| Compound | Space group | Case | Method | Result |
|---|---|---|---|---|
| rhombohedral Sr3CdBr8 | R-3m | - | DD-RSH-CAM with spin-orbit coupling | theoretical Eg 5.4 eV |
| triclinic Li3AlS3 | P1 | - | r2SCAN+rVV10 | mean atomic volume 18 Å3/atom |
| mixed-valence perovskite CsAuCl3 | - | - | HSEsol | ΔEf -1.1 eV/atom |
| TaON | P21/m | compare: structure | LDA against the same structure | LDA energy relative to the lower-energy structure reported for its trial 77 meV atom⁻¹ |